Computed values

Calculations on Bi replacing Zn (site 4 of 4) in Mg4 S7 Se1 Zn4 in P3m1, #156 (1 out of 12) with PBEsol yield a total spin magnetic moment of the cell of 1 Bohr magnetons and a maximum site-projected spin moment of 0.277 Bohr magnetons.